{"compound": "AsPd2Sc5", "space_group": "Fmmm", "system": "neutral As on the Pd site (As_Pd), 32-atom cell, from the pure elements", "method": "PET-OMat-S (machine-learned potential)", "defect formation energy [eV]": -0.78}
{"compound": "Cs3Rb2AuBi2", "space_group": "R-3m", "method": "r2SCAN", "bulk modulus B0 [GPa]": 14}
{"compound": "Al2GaP3", "space_group": "P31m", "system": "(10-10) slab, 5.8 Å film", "method": "HSEsol", "calculated direct band gap [eV]": 2.155}
{"compound": "LaO8Ta2Y", "space_group": "C2", "method": "PBEsol", "bulk modulus B0 [GPa]": 154}
{"compound": "Co2Lu4Sn5", "space_group": "C2/m", "method": "r2SCAN", "density of states N(E) averaged over approximately EF ± 0.4 eV [states/eV per atom]": 0.541}
{"compound": "CsI6Rb2Y", "space_group": "R3", "system": "Se dopant on an I site (Se_I) (site 1 of 2), 1 in 18", "method": "r2SCAN", "substitutional energy [eV]": 1.92}
{"compound": "Y2Ir3NiAl4", "space_group": "P-4m2", "system": "neutral Ni-on-Y antisite, 30-atom cell, from the pure elements", "method": "r2SCAN", "defect formation energy [eV]": 3.86}
{"compound": "W4Cr9", "space_group": "R-3m", "method": "PBEsol", "atomic volume [A^3/atom]": 12.7}
{"compound": "cubic BP", "system": "Fe dopant on a B site (Fe_B), 1 in 27", "method": "r2SCAN", "lattice parameter a [Å]": 4.553, "avg. dopant–NN distance (4 neighbors) [Å]": 2.101, "lattice volume change on a per-atom basis [%]": 1.372}
{"compound": "CaMgO6", "space_group": "C2", "method": "MACE-MPA-0+D3(BJ) (machine-learned potential)", "mixing energy relative to CaO3 and MgO3 in the Aea2 structure [meV per atom]": 0.661}
{"compound": "NbNi8", "space_group": "I4/mmm", "system": "(100) surface, 15.0 Å film", "method": "HSE06", "calculated band gap [eV]": 0.00}
{"compound": "W2MoVO8", "space_group": "Cmm2", "method": "r2SCAN", "formation energy per atom [eV atom⁻¹]": -2.23}